Simulation summary

Q: What does PBEsol give for PdCo3 (Cmmm, #65)?
A: The density of electronic states g(E) within roughly 0.2 eV on either side of the Fermi level is 1.179 states/eV per atom, the average Fermi velocity is 2.859 10⁵ m/s, the spin polarization near the Fermi level is -75.89 %, the largest on-site spin moment is 1.736 μ_B, the Drude ħω_p (rms average over x, y and z) is 6.631 eV and the ρ0λ averaged over transport directions is 5.645 10⁻¹⁶ Ω m².

Q: What does PBEsol give for In2GaAl2N5 (R3m, #160) (under biaxial strain of +1.2% in the (0001) plane)?
A: The mean atomic volume is 12.8 Å³ per atom.

Task: estimate the PBEsol result for Ti2HfCN2 (I4mm) (+1.2% biaxial strain in the (001) plane).
Answer: mean atomic volume 10.5 Å³ per atom

Task: estimate the PBEsol result for Zr2VRu3Si3 (Amm2, #38) (uniaxial strain ∥ [100]: -1.5%).
Answer: mean atomic volume 14.8 Å³ per atom